Crystal, Case, Functional, Remark, Shortest bond length Ru-Al [Å], Longest bond length Ru-Al [Å], Shortest bond length Ru-Ru [Å], Longest bond length Ru-Ru [Å], Bond length Ru-O (to the adsorbate) [Å]
clean RuAl(110), "surface Ru atom (bonded to 6 Al and 4 Ru, and to O of the adsorbate; level with the adsorbate-free surface's top heavy atom) beside intact adsorbed Si(OEt)4, at a coverage of 1.00/nm²", r²SCAN+rVV10, "at best metastable, as a reacted form is lower", 2.55, 2.63, 2.92, 3.10, 2.23